Calculated properties

Q: What does r2SCAN meta-GGA give for a neutral germanium-on-zirconium antisite (Ge<sub>Zr</sub>) in tetragonal Zr<sub>2</sub>TaGe<sub>2</sub> (space group P4/mbm) (40-atom supercell)?
A: The average outward displacement of the defect's nearest neighbors is 0.044 Å and the max. displacement of host atoms is 0.112 Å.

Task: estimate the PET-OMat-S (machine-learned potential) result for triclinic Ca<sub>6</sub>Ag<sub>5</sub>PdAl<sub>9</sub> (space group P1) (widely separated impurity pair).
Answer: E<sub>int</sub> of the pair (< 0 for attraction) -0.014 eV

Q: What does r2SCAN meta-GGA give for a neutral vanadium-site vacancy (v<sub>V</sub>) in hexagonal V<sub>2</sub>WB<sub>6</sub> (space group P6/mmm) (27-atom supercell, elemental reference states)?
A: The E<sub>form</sub> is 1.22 eV.

Q: What does HSEsol give for the (110) surface of Y2PtAg (space group P4/mmm) (5.0 Å film) (remark: doubtful: it includes the strain energy of another functional's geometry)?
A: The specific surface energy is 1.06 J/m².

Task: estimate the HSE06 hybrid DFT result for the rhombohedral LuCuO<sub>2</sub> (11-20) surface (space group R-3m) (6.8 Å thin film).
Answer: calculated E<sub>g</sub> 3.27 eV

Task: estimate the PET-OMat-S (machine-learned potential) result for Nb4TaAlMo2 (space group P4/mmm, No. 123).
Answer: volume 17.4 Å3/atom

Q: What does GAM give for NiAsO4 (space group I41md) (remark: doubtful: it includes the strain energy of another functional's geometry)?
A: The ΔE<sub>f</sub> is -0.66 eV atom⁻¹.

Task: estimate the optB88-vdW result for orthorhombic Sr<sub>3</sub>Mg<sub>3</sub>In<sub>8</sub> (space group Immm).
Answer: average DOS within approximately ±0.4 eV of the Fermi level 0.358 states/eV per atom

Q: What does DFT (PBEsol) give for the tetragonal CaFe<sub>2</sub>Si<sub>2</sub> (1 0 1) surface (space group I4/mmm) (3.6 Å thin film)?
A: The average DOS within approximately ±0.2 eV of the Fermi level is 0.961 states/eV per atom and the largest atomic spin magnetic moment is 1.777 μB.

Q: What does r2SCAN meta-GGA give for a cobalt atom occupying an aluminum lattice site (Co<sub>Al</sub>) (site 3 of 3) in ZrGa2-type TiAl<sub>2</sub> (substituted fraction x = 1/24)?
A: The a is 3.892 Å, the lattice parameter b is 12.02 Å, the c-axis length is 3.986 Å, the average distance from the dopant site to its 12 nearest neighbors is 2.750 Å and the change in cell volume per atom is -1.139 %.

Q: What does DFT (PBEsol) give for a (100) slab of SrPd<sub>2</sub>Si<sub>2</sub> (about 8 Å thick, with zinc in place of the outermost palladium)?
A: The average nearest-neighbour interatomic distance is 2.588 Å, the separation of the outermost nuclei along the surface normal is 6.506 Å and the minimum distance d<sub>min</sub> from a substitution site to any atom in the rest of the slab is 2.427 Å.

Task: estimate the HSE06 hybrid DFT result for a neutral Si interstitial in Zn2SnSiAs4 (space group I-42m) (32-atom cell) (remark: doubtful).
Answer: total magnetic moment per cell 0.250 μB and largest atomic spin magnetic moment 0.028 μB